hexagonal AlTe [P6₃/mmc] by DD-RSH-CAM with spin-orbit coupling => calculated E_g^dir − E_g (DD-RSH-CAM) 1.56 eV
monoclinic Na₂HgSiO₄ [Pc] by DD-RSH-CAM with spin-orbit coupling => calculated E_g^dir − E_g (DD-RSH-CAM) 0.06 eV